First-principles data

amorphous mixed oxide of indium, gallium and zinc in the atomic proportions 3:1:1, Zn atom (bonded to 4 O at 1.91 to 2.09 Å), pristine structure from quench run 8
functional: LAK on r2SCAN geometries
remark: such values missed their lab check; a learned potential made the glass
⁶⁷Zn C_Q: 29.8 MHz

non-crystalline Ga-Zn oxide of metal composition Ga:Zn = 1:5, Zn atom (bonded to 3 O and 1 H; to 4 O without the defect; 1.71 Å from the defect) (the lower in coupling of 2 such) at an O vacancy holding two H (charge 0; as two H on metals; the missing O was bonded to 1 Ga and 3 Zn; nearest metals Ga at 1.8 Å, Zn at 2.0 Å, Zn at 2.7 Å, Zn at 2.8 Å and Zn at 3.1 Å)
functional: LAK on r2SCAN geometries
remark: such values missed their lab check; a learned potential made the glass
⁶⁷Zn C_Q: -13.8 MHz

amorphous mixed oxide of indium, gallium and zinc in the atomic proportions 2:1:3, Zn atom (bonded to 4 O; 3.91 Å from the defect) at interstitial H (charge -1; as H on metal; nearest metals Zn at 1.7 Å, Zn at 1.9 Å, Zn at 2.5 Å, Zn at 2.8 Å and Zn at 3.1 Å)
functional: LAK on r2SCAN geometries
remark: such values missed their lab check; a learned potential made the glass; usually not the lowest form at this charge; includes a lasting rearrangement of the glass
⁶⁷Zn C_Q: 20.2 MHz

non-crystalline In-Zn oxide of metal composition In:Zn = 1:1, Zn atom (bonded to 4 O; 3.47 Å from the defect) at an O vacancy (charge +2; the missing O was bonded to 4 In; nearest metals In at 1.7 Å, In at 2.5 Å, In at 2.7 Å, In at 2.7 Å and Zn at 3.5 Å)
functional: LAK on r2SCAN geometries
remark: such values missed their lab check; a learned potential made the glass; the structure isn't a minimum in HSE06
⁶⁷Zn C_Q: 14.4 MHz